Computed values

compound	symmetry	system	method	result
orthorhombic Sr₃SiO	Pnma, #62	+2.4% biaxial strain in the (001) plane, other dimensions held	r2SCAN	mean NN distance 2.724 Å; distance from silicon to the closest atom in its first coordination shell 3.221 Å; maximum first-shell bond length around silicon 3.598 Å
Cu2MnSbS4	Fmm2	spins up-up-down	PBEsol	mean NN distance 2.315 Å
triclinic ordered Ba₀.₅Sr₀.₅AgO₄	P1, #1	on the lattice of BaSrCu2O8	r2SCAN	mean NN distance 1.823 Å; average Ag-site bond length (4 nearest neighbors) 1.993 Å
orthorhombic RuLaC₂	Cmcm, #63	+4.5% shear strain between [001] and [100]	r2SCAN	mean NN distance 1.872 Å; distance from ruthenium to the closest atom in its first coordination shell 2.102 Å; maximum first-shell bond length around ruthenium 2.214 Å
HfCoGe	Pnma	+1.5% uniaxial strain along [010], other dimensions held	r2SCAN	mean NN distance 2.504 Å; distance from hafnium to the closest atom in its first coordination shell 2.728 Å; maximum first-shell bond length around hafnium 3.500 Å
tetragonal Ca₄SbS₂Cl	I4/mmm, #139	on the lattice of Ca4AsS2Cl	HSE06	mean NN distance 2.889 Å; average Sb-site bond length (6 nearest neighbors) 2.912 Å
monoclinic AlCu₂AuMg₄	C2/m, #12	+2.25% shear strain between [100] and [010]	PBEsol	mean NN distance 2.715 Å; distance from gold to the closest atom in its first coordination shell 2.704 Å; maximum first-shell bond length around gold 2.777 Å
beta-zirconium monosilicide	-	+2.25% uniaxial strain along [100], other dimensions held	r2SCAN	mean NN distance 2.599 Å; distance from silicon to the closest atom in its first coordination shell 2.446 Å; maximum first-shell bond length around silicon 2.942 Å
PdNb2Se6	C2/m	-1.5% biaxial strain in the (100) plane, other dimensions held	r²SCAN+D3(BJ)	mean NN distance 2.518 Å; distance from selenium to the closest atom in its first coordination shell 2.444 Å; maximum first-shell bond length around selenium 2.723 Å
tetragonal AgPt₈	I4/mmm, #139	on the lattice of Fe8Ag	PBEsol	mean NN distance 2.478 Å; mean distance between the Pt site and its first-shell neighbors 2.627 Å
CaRh3Sn2	P6/mmm	on the lattice of CaRh3Ge2	r2SCAN	mean NN distance 2.600 Å; average Sn-site bond length (6 nearest neighbors) 2.469 Å
trigonal IrAgS₂	P3̄m1, #164	on the lattice of NaIrS2	HSE06	mean NN distance 2.517 Å; average Ag-site bond length (8 nearest neighbors) 2.949 Å
tetragonal Ni₂Cu₄Ti₂B	I4/mmm, #139	on the lattice of Ti2Rh4Ni2B	PBEsol	mean NN distance 2.152 Å; mean distance between the Cu site and its first-shell neighbors 2.055 Å
rhombohedral chromium hexafluoride (CrF₆)	R3̄, #148	+1.5% biaxial strain in the (11-20) plane, other dimensions held	r²SCAN+rVV10	mean NN distance 1.739 Å; distance from chromium to the closest atom in its first coordination shell 1.739 Å; maximum first-shell bond length around chromium 1.739 Å
monoclinic NiIrZr₂Ge₄	Pm, #6	+3% uniaxial strain along [001], other dimensions held	r2SCAN	mean NN distance 2.529 Å; distance from nickel to the closest atom in its first coordination shell 2.436 Å; maximum first-shell bond length around nickel 2.483 Å
cubic TlCuCs₂F₆	Fm3̄m, #225	on the lattice of Rb2CuTlF6	r2SCAN	mean NN distance 2.252 Å; average Cs-site bond length (12 nearest neighbors) 3.080 Å